{"compound": "antimony-doped 4H-SiC (P6_3mc) containing 3.0×10²¹ cm⁻³ of substitutional Sb_C (6.25% of that sublattice)", "system": "periodically repeated neutral dopants, h site coordinated by 4 Si, r2SCAN lattice constants of the pristine host, site symmetry 3m, no SOC", "method": "r2SCAN meta-GGA", "remark": "not checked against measurements; another form is close in energy, and other methods may prefer it; the valence band edge is ill-defined", "mean energy of the majority-spin Sb p level in the valence band (above the valence band edge) [eV]": -0.010, "bottom of the majority-spin Sb p level in the valence band (above the valence band edge) [eV]": -0.260, "top of the majority-spin Sb p level in the valence band (above the valence band edge) [eV]": 0.260, "filling of the majority-spin Sb p level in the valence band [%]": 100, "share on Sb of the majority-spin Sb p level in the valence band [%]": 37}